First-principles data

Calculations on Na2Zn2O3 (sodium zinc oxide) [P21/c] with DFT-r2SCAN yield a share of the heat-carrying phonons' scattering that is by four-phonon collisions at 300 K by the Boltzmann equation in r2SCAN of 25 %.

With r2SCAN+rVV10, we obtain for B23Bi8GaS48 [P1] a density of 3.33 g/cm³ and a cohesive energy of 4.40 eV/atom.

Calculations on KLiO (potassium lithium oxide) [P63/mmc] with B3LYP yield a calculated band gap of 4.45 eV.

With r2SCAN with spin-orbit coupling, we obtain for TlBiTe2 (thallium bismuth telluride) [R-3m] an inversion energy by r2SCAN (negative if inverted) of -0.24 eV.

Calculations on NbAl2B6 (niobium aluminum boride) [P6/mmm] with DFT-PBEsol yield a density of 4.50 g/cm³ and a states at Fermi level of 0.14 per eV per atom.

With DFT-r2SCAN, we obtain for O5Po2Tl2 [I-4m2] an electronic permittivity of 6.61.

With DFT-r2SCAN, we obtain for intermetallic Hf2TcIn [P4/mmm] a density of 12.21 g/cm³, an energy above competing phases of -12 meV/atom, a cohesive energy of 5.80 eV/atom and a states at Fermi level of 0.22 per eV per atom.

With DFT-r2SCAN, we obtain for intermetallic LiMgRhPd [P3m1] a calculated band gap of 0.00 eV.